DFT results

| crystal | symmetry | case | method | remark | result |
|---|---|---|---|---|---|
| FeB-type NiY | - | r2SCAN-relaxed structure, b < c < a | LAK + Boltzmann transport with a constant mean free path | not checked against measurements | transverse orbital magnetoresistance Δρ/ρ (averaged over three axes, with field times mean free path at 100 T nm) 1.0 %; transverse orbital magnetoresistance Δρ/ρ (averaged over three axes, with field times mean free path at 1000 T nm) 35 %; longitudinal orbital magnetoresistance Δρ/ρ (averaged over three axes, with field times mean free path at 100 T nm) 0.69 %; longitudinal orbital magnetoresistance Δρ/ρ (averaged over three axes, with field times mean free path at 1000 T nm) 18 % |
| the gas-phase dissociative ionization e⁻ + GeFCl3 → GeCl3⁺ + F + 2 e⁻ | - | - | ωB97M-V//ωB97X-D3(BJ) | not checked against measurements | thermochemical threshold energy at 0 K 13.55 eV |
| strontium-doped HfO2 in the polar Pca2_1 phase, Sr on 3.12% of cation sites with compensating V_O on 1.56% of O sites | - | (111) layer strained biaxially by 0%, random alloy modelled by a single Hf31SrO63 SQS, no domain walls, long axis as 1 and polarization direction as 3, fluorite taken as the nonpolar reference | LDA | not checked against measurements | piezoelectric constant e33 -1.47 C/m²; piezoelectric constant e31 -1.16 C/m²; piezoelectric constant e32 -1.45 C/m²; piezoelectric constant e15 -0.15 C/m²; piezoelectric constant e24 0.63 C/m² |
| ordered Hf0.5Zr0.5O2 | No. 7 | Pt-for-Hf substitution, spin-polarized, total moment 1 μB at charge state +1 and 0 μB at charge state 0 | HSE06 | the host also self-traps holes; from an extrapolated curve; such barriers missed their lab check, and real ones can be far lower | classical capture barrier from the configuration-coordinate curves (hole capture at charge 0) 0.00 eV |
| a-InGaZnO4 at a low density of 5.53 g/cm³ | - | O atom (bonded to 1 In, 2 Ga and 2 Zn; to 2 Ga and 3 Zn without the defect; 3.49 Å from the defect) at interstitial H (charge -1; as H on metal; nearest metals Zn at 1.6 Å, Ga at 2.0 Å, Zn at 3.0 Å, Zn at 3.1 Å and In at 3.2 Å) | LAK on r²SCAN geometries | such values missed their lab check; a learned potential made the glass; usually not the lowest form at this charge | quadrupole coupling C_Q of ¹⁷O 1.25 MHz |
| complex formation in water (H2O2 + [Hf(HO2)(O2)(OH)3(H2O)]²⁻ → [Hf(HO2)2(O2)(OH)2]²⁻ + 2 H2O) | - | ligand, in any protonation state: peroxide | ωB97M-V/SMD//B3LYP-D4 with 12 explicit outer waters plus a DLPNO-CCSD(T) correction found without them | not checked against measurements, and ωB97M-V/SMD's mean absolute error on binding constants is 1.8 log units | log10 of the equilibrium constant at 25 °C 3.1 |
| wurtzite AlN co-doped with Mg (16.7% of cation sites) and Zr (16.7% of cation sites) | - | zero stress, single Al32Mg8Zr8N48 SQS, lowest-energy unconstrained switching path found, 48 f.u. reversed | r²SCAN+rVV10 | not checked against measurements | switching barrier 59.7 meV per formula unit |
| a-In–Ga–Zn–O with cation ratio In:Ga:Zn = 4:1:1 | - | O atom (bonded to 2 In and 2 Zn; 2.97 Å from the defect) at an O vacancy holding one H (charge +1; as H on metal; the missing O was bonded to 3 In and 1 Zn; nearest metals In at 2.0 Å, In at 2.2 Å, Zn at 2.3 Å, In at 2.4 Å and Zn at 3.2 Å) | LAK on r²SCAN geometries | such values missed their lab check; a learned potential made the glass | quadrupole coupling C_Q of ¹⁷O 1.82 MHz |
| an adlayer of atomic C on Ir(111) | - | 1.03 nm² cell | RPBE//rev-vdW-DF2 | - | mean formation energy per adsorbate (1.0 per nm², against CH4(g) and H2(g)) 1.74 eV; mean formation energy per adsorbate (3.9 per nm², against CH4(g) and H2(g)) 1.87 eV; mean formation energy per adsorbate (5.8 per nm², against CH4(g) and H2(g)) 2.10 eV; mean formation energy per adsorbate (6.8 per nm², against CH4(g) and H2(g)) 2.21 eV; mean formation energy per adsorbate (7.8 per nm², against CH4(g) and H2(g)) 2.35 eV; mean formation energy per adsorbate (9.7 per nm², against CH4(g) and H2(g)) 2.62 eV |
| amorphous In-Ga-Zn oxide (In:Ga:Zn = 5:1:3) | - | O atom (bonded to 3 In at 2.04 to 2.13 Å), defect-free, quenched sample 2 | LAK on r²SCAN geometries | such values missed their lab check; a learned potential made the glass | quadrupole coupling C_Q of ¹⁷O 4.49 MHz |
| EtOH adsorbed on θ-TaN(0001), with a full layer of NH in the places of the next N | - | coverage 1.12 per nm², intact | vdW-DF2 | not checked against measurements; an idealized termination | adsorption energy (negative if bound) -0.36 eV |
| gas-phase reaction Ga(Me-amd) + H2O → Ga(OH) + HMe-amd | - | Me-amd: N,N'-dimethylacetamidinato | ωB97M(2)//PBE0-D3(BJ) | not checked against measurements | reaction enthalpy at 298 K -9.3 kJ/mol |